Calculated properties

SiGe3O8 (P1)
functional: DFT (PBEsol)
enthalpy of formation: -1.94 eV atom⁻¹

ordered Mg0.5Zn0.5O (P3m1), (0001) plane strained biaxially by -2%
functional: rigid-ion Morse (force field)
strain energy Es: 5.081 meV per atom
average in-plane stress (σxx + σyy)/2 (tensile > 0): -3.580 GPa